Simulation summary

Formula, Symmetry, System, Method, Remark, Result
Mg2SnGeO6, R3, -, DFT-PBEsol, doubtful: it includes the strain energy of another functional's geometry, E_form -2.16 eV atom⁻¹
LiPt4Au2Cd, Pmmm, (001) in-plane biaxial strain of -1.2%, PET-MAD-S 1.6 (machine-learned potential), -, cell volume per atom 15.9 Å3/atom
Ga2TeSe, P-6m2, "P-6m2 chemical order, 5% hetero-pairs", PBE+D4, doubtful: it includes the strain energy of another functional's geometry, E_form -0.39 eV atom⁻¹
Cu2Al2SbPCl2, C2, (100) in-plane biaxial strain of +1.6%, PET-OMat-S (machine-learned potential), -, cell volume per atom 26.1 Å3/atom
PbSnS2, R-3m, -, DFT (r2SCAN), -, cell volume per atom 25.4 Å3/atom
ZrNb2V3N6, P3m1, [0001] axis strained uniaxially by +2%, RPBE, -, cell volume per atom 10.3 Å3/atom
InGaAs2, Aem2, -, DFT (r2SCAN), -, total energy with respect to the Pmn21-ordered phase -3.455 meV per atom
SiGe, I-4m2, [110] axis strained uniaxially by +2%, DFT (r2SCAN), -, cell volume per atom 21.7 Å3/atom
Cd2AsCl, P3m1, [0001] axis strained uniaxially by -1%, DFT-PBEsol, -, "strain energy 0.382 meV per atom; σ (uniaxial, tension positive) -0.257 GPa"
Co2PtNi2, R3m, (0001) in-plane biaxial strain of +2.4%, DFT-PBEsol, doubtful, strain energy 19.70 meV per atom
anti-CdCl2-type cesium monoxide, R-3m, (0001) in-plane biaxial strain of -2.4%, DFT-PBEsol, -, hole effective mass (harmonic mean over directions) 2.240 m₀; strain energy 3.944 meV per atom; half-trace of the in-plane stress tensor (compression negative) -0.758 GPa
ZrTaNb2N4, Pmm2, -1% biaxial strain in the (001) plane, DFT (r2SCAN), -, DOS within ~0.2 eV of EF 0.336 states/eV per atom; strain energy 4.750 meV per atom; half-trace of the in-plane stress tensor (compression negative) -6.817 GPa
chromium trichloride, -, freestanding sheet, DFT (r2SCAN), -, mean nearest-neighbour distance 2.349 angstrom; geometric thickness (center to center of the outermost atoms) 2.679 angstrom; length of lattice vector a 5.983 angstrom; mean Cr-site bond distance (CN = 6) 2.349 angstrom
TaRuSe4, P21/c, -, MACE-MPA-0 (machine-learned potential), -, compression modulus 135 GPa
In2GaAl3N6, Cm, "ε_biax = +1.5% in the (001) plane, all other strains zero", PBE+D3, -, electron band mass 0.17 m₀
Ta2NbN3, P-62m, -, PET-OMAD-S (machine-learned potential), -, E_form -1.33 eV atom⁻¹